First-principles data

| Compound | Space group | System | Method | Remark | Result |
|---|---|---|---|---|---|
| MoPtS₄ | P2/m | at p = 0.5 GPa | rev-vdW-DF2 | - | N(E) within ~0.2 eV of EF 0.559 states/eV per atom |
| A15 Ta3Si | Pm-3n | - | DFT (PBE) | - | N(E) within ~0.2 eV of EF 1.079 states/eV per atom |
| Co₆FeMn | P4/mmm | (110) plane strained biaxially by -0.8% | vdW-DF-cx | doubtful | N(E) within ~0.2 eV of EF 1.398 states/eV per atom; spin polarisation of the electronic states near the Fermi level -20.59 %; maximum local spin moment 2.463 μB |
| Ti3Co3Ge2Si | P-6 | +1% biaxial strain in the (0001) plane | revPBE | - | N(E) within ~0.2 eV of EF 0.834 states/eV per atom |
| MoTaSe₄ | - | ultrathin sheet, isotropic in-plane strain of +1.2% | DFT (PBEsol) | - | N(E) within ~0.2 eV of EF 0.559 states/eV per atom; elastic strain energy 3.065 meV atom⁻¹; mean in-plane 2D stress (positive = tensile) 1.447 N/m |
| Li2RuAl | F-43m | - | r2SCAN meta-GGA | - | N(E) within ~0.2 eV of EF 0.360 states/eV per atom; ⟨vF⟩ 5.893 10⁵ m/s |
| TaTi3Si4 | Pmmm | -1.2% biaxial strain in the (100) plane | DFT (PBEsol) | - | N(E) within ~0.2 eV of EF 0.559 states/eV per atom |
| WTi3Si2Ge2 | Pmm2 | - | WC | - | N(E) within ~0.2 eV of EF 0.517 states/eV per atom |